DFT results

SrPd8P2 [C2/m]
functional: r2SCAN meta-GGA
nearest-neighbour bond length d(Pd–P): 2.26 angstrom
nearest-neighbour bond length d(Sr–Pd): 3.20 angstrom

Al<sub>4</sub>Y<sub>3</sub>Si<sub>2</sub> [P-62m]
functional: r2SCAN meta-GGA
nearest-neighbour bond length d(Al–Si): 2.68 angstrom
Al–Al nearest-neighbor distance: 2.73 angstrom
nearest-neighbour bond length d(Y–Al): 2.84 angstrom